DFT results

## In2PBi [No. 122]
HSE06 results
volume per atom: 31.3 Å^3/atom

## corundum V2O3 [R-3c], -2% biaxial strain in the (11-20) plane
r2SCAN results
remark: doubtful
total energy per atom referenced to zero strain: 4.648 meV/atom
mean biaxial stress (tension positive): -4.786 GPa

## ordered BaGa0.5Al0.5 [No. 160]
rVV10 results
ΔEf: -0.29 eV/atom

## GeBi2Se4 [No. 166]
r2SCAN+rVV10 results
harmonic mean of the directional hole effective masses: 0.268 m₀

## InGa6P5As2 [No. 160]
PBEsol results
isotropic shear modulus μ (Hill approximation): 45.45 GPa
polycrystalline Young's modulus (Hill): 113.8 GPa
C11: 143.6 GPa
C12: 45.00 GPa
C13: 37.71 GPa

## Mg4LaZn3 [P4/mmm]
PET-MAD-S 1.6 (machine-learned potential) results
remark: doubtful: the cell is unstable against strain in DFT
isotropic shear modulus μ (Hill approximation): 9.57 GPa
polycrystalline Young's modulus (Hill): 26.93 GPa
C11: 56.55 GPa
C12: 55.95 GPa
C13: 35.26 GPa
C33: 67.69 GPa

## La2PtO2 [No. 139]
r2SCAN results
harmonic mean of the directional hole effective masses: 0.363 m₀

## In2AlAs2P [No. 8]
PET-OMat-S (machine-learned potential) results
volume per atom: 26.3 Å^3/atom